Simulation summary

Task: estimate the r²SCAN result for a Ga atom (bonded to 4 O; to 5 O without the defect; 3.88 Å from the defect) at interstitial H (charge -1; as H on metal; nearest metals Zn at 1.6 Å, In at 2.1 Å, Ga at 2.3 Å, Ga at 2.9 Å and Ga at 3.0 Å) in a-InGaZnO4 (cooling rate 270 K/ps) (remark: not checked against measurements; a learned potential made the glass; usually not the lowest form at this charge; without the cell's charged background, about 0.2 eV higher per unit of positive charge; with the core hole its sign may differ).
Answer: initial-state Ga 1s binding energy relative to the average for gallium in the defect-free film -0.35 eV and ΔE_B(Ga 1s, initial state) with respect to the same site in the defect-free cell -0.01 eV

Task: estimate the r²SCAN result for a Ga atom (bonded to 4 O; 3.02 Å from the defect) at interstitial H (charge -1; as H on metal; nearest metals Ga at 1.5 Å, Ga at 2.9 Å, Ga at 2.9 Å, Ga at 3.0 Å and Ga at 3.0 Å) in non-crystalline Ga2O3 (remark: not checked against measurements; a learned potential made the glass; usually not the lowest form at this charge; includes a lasting rearrangement of the glass; without the cell's charged background, about 0.2 eV higher per unit of positive charge; with the core hole its sign may differ).
Answer: initial-state Ga 1s binding energy relative to the average for gallium in the defect-free film 0.06 eV and ΔE_B(Ga 1s, initial state) with respect to the same site in the defect-free cell 0.13 eV

Task: estimate the r²SCAN result for a Ga atom (with a share of the trapped electrons; neighbours O at 1.90, 1.90 and 1.92 Å; nearest metal Ga at 2.56 Å; 1.35 Å from the defect) at an O vacancy (charge 0; the missing O was bonded to 4 Ga; nearest metals Ga at 1.3 Å, Ga at 1.6 Å, Ga at 2.3 Å, Ga at 2.3 Å and Ga at 3.4 Å) in amorphous InGaO_x (In/Ga = 1/5) (remark: not checked against measurements; a learned potential made the glass; with the core hole its sign may differ).
Answer: initial-state Ga 1s binding energy relative to the average for gallium in the defect-free film -0.02 eV and ΔE_B(Ga 1s, initial state) with respect to the same site in the defect-free cell 0.23 eV

Q: What does r²SCAN give for a Ga atom (bonded to 4 O; 3.57 Å from the defect) at interstitial H (charge +1; as a hydroxyl; nearest metals Ga at 2.3 Å, Zn at 2.4 Å, Zn at 2.7 Å, Zn at 2.7 Å and Ga at 3.2 Å) in amorphous phase of In-Ga-Zn-O with 1:3:2 cation stoichiometry (remark: not checked against measurements; a learned potential made the glass; without the cell's charged background, about 0.2 eV higher per unit of positive charge; with the core hole its sign may differ)?
A: The initial-state Ga 1s binding energy relative to the average for gallium in the defect-free film is 0.21 eV and the ΔE_B(Ga 1s, initial state) with respect to the same site in the defect-free cell is 0.08 eV.

Task: estimate the r²SCAN result for a Ga atom (bonded to 5 O; 3.91 Å from the defect) at an O vacancy (charge +2; the missing O was bonded to 1 Ga and 2 Zn; nearest metals Ga at 2.3 Å, Zn at 2.9 Å, Ga at 2.9 Å, Zn at 2.9 Å and Ga at 3.3 Å) in amorphous GaZnO_x (Ga/Zn = 5/1) (remark: not checked against measurements; a learned potential made the glass; without the cell's charged background, about 0.2 eV higher per unit of positive charge; with the core hole its sign may differ).
Answer: initial-state Ga 1s binding energy relative to the average for gallium in the defect-free film -0.11 eV and ΔE_B(Ga 1s, initial state) with respect to the same site in the defect-free cell 0.13 eV

Task: estimate the r²SCAN result for a Ga atom (bonded to 4 O; 2.66 Å from the defect) at an O vacancy (charge 0; the missing O was bonded to 3 Ga; nearest metals Ga at 1.5 Å, Ga at 1.7 Å, Ga at 2.7 Å, Zn at 3.1 Å and Zn at 3.2 Å) in amorphous GaZnO_x (Ga/Zn = 1/1) (remark: not checked against measurements; a learned potential made the glass; with the core hole its sign may differ).
Answer: initial-state Ga 1s binding energy relative to the average for gallium in the defect-free film 0.00 eV and ΔE_B(Ga 1s, initial state) with respect to the same site in the defect-free cell -0.18 eV

Task: estimate the r²SCAN result for a Ga atom (bonded to 5 O; 3.85 Å from the defect) at an O vacancy holding two H (charge +2; as one H on metal and a hydroxyl; the missing O was bonded to 1 Ga and 3 Zn; nearest metals Ga at 1.9 Å, Zn at 1.9 Å, Zn at 2.1 Å, Zn at 2.8 Å and Zn at 3.3 Å) in amorphous Ga-Zn oxide (Ga:Zn = 1:2) (remark: not checked against measurements; a learned potential made the glass; without the cell's charged background, about 0.2 eV higher per unit of positive charge; with the core hole its sign may differ).
Answer: initial-state Ga 1s binding energy relative to the average for gallium in the defect-free film -0.08 eV and ΔE_B(Ga 1s, initial state) with respect to the same site in the defect-free cell -0.18 eV

Task: estimate the r²SCAN result for a Ga atom (bonded to 4 O; 3.93 Å from the defect) at an O vacancy (charge +2; the missing O was bonded to 2 In and 1 Ga; nearest metals In at 2.2 Å, In at 2.2 Å, Ga at 2.3 Å, Ga at 3.5 Å and Ga at 3.5 Å) in amorphous In-Ga oxide (In:Ga = 1:1) (remark: not checked against measurements; a learned potential made the glass; without the cell's charged background, about 0.2 eV higher per unit of positive charge; with the core hole its sign may differ).
Answer: initial-state Ga 1s binding energy relative to the average for gallium in the defect-free film 0.04 eV and ΔE_B(Ga 1s, initial state) with respect to the same site in the defect-free cell 0.06 eV

Task: estimate the r²SCAN result for a Ga atom (bonded to 4 O; 3.08 Å from the defect) at interstitial H (charge +1; as a hydroxyl; nearest metals In at 2.6 Å, In at 2.8 Å, In at 2.8 Å, In at 3.0 Å and Ga at 3.1 Å) in amorphous phase of In-Ga-Zn-O with 2:1:1 cation stoichiometry (remark: not checked against measurements; a learned potential made the glass; without the cell's charged background, about 0.2 eV higher per unit of positive charge; with the core hole its sign may differ).
Answer: initial-state Ga 1s binding energy relative to the average for gallium in the defect-free film -0.08 eV and ΔE_B(Ga 1s, initial state) with respect to the same site in the defect-free cell 0.07 eV

Task: estimate the r²SCAN result for a Ga atom (with a share of the trapped electrons; neighbours O at 1.91, 1.98, 2.00 and 2.13 Å; nearest metal Ga at 2.67 Å; 1.66 Å from the defect) at an O vacancy (charge 0; the missing O was bonded to 1 In and 2 Ga; nearest metals Ga at 1.3 Å, Ga at 1.7 Å, In at 2.5 Å, Ga at 3.1 Å and Ga at 3.4 Å) in amorphous phase of In-Ga-Zn-O with 1:4:1 cation stoichiometry (remark: not checked against measurements; a learned potential made the glass; with the core hole its sign may differ).
Answer: initial-state Ga 1s binding energy relative to the average for gallium in the defect-free film 0.20 eV and ΔE_B(Ga 1s, initial state) with respect to the same site in the defect-free cell 0.23 eV

Task: estimate the r²SCAN result for a Ga atom (bonded to 5 O; 2.55 Å from the defect) at interstitial H (charge +1; as a hydroxyl; nearest metals Ga at 2.4 Å, Zn at 2.5 Å, Ga at 2.5 Å, Ga at 2.8 Å and In at 2.9 Å) in amorphous phase of In-Ga-Zn-O with 2:2:1 cation stoichiometry (remark: not checked against measurements; a learned potential made the glass; includes a lasting rearrangement of the glass; without the cell's charged background, about 0.2 eV higher per unit of positive charge; with the core hole its sign may differ).
Answer: initial-state Ga 1s binding energy relative to the average for gallium in the defect-free film 0.12 eV and ΔE_B(Ga 1s, initial state) with respect to the same site in the defect-free cell -0.27 eV

Q: What does r²SCAN give for a Ga atom (bonded to 4 O; to 5 O without the defect; 2.36 Å from the defect) at an O vacancy (charge +2; the missing O was bonded to 1 In, 2 Ga and 1 Zn; nearest metals Ga at 2.4 Å, Zn at 2.5 Å, In at 2.5 Å, Ga at 2.8 Å and Ga at 3.6 Å) in amorphous phase of In-Ga-Zn-O with 1:2:1 cation stoichiometry (remark: not checked against measurements; a learned potential made the glass; without the cell's charged background, about 0.2 eV higher per unit of positive charge; with the core hole its sign may differ)?
A: The initial-state Ga 1s binding energy relative to the average for gallium in the defect-free film is 0.16 eV and the ΔE_B(Ga 1s, initial state) with respect to the same site in the defect-free cell is 0.35 eV.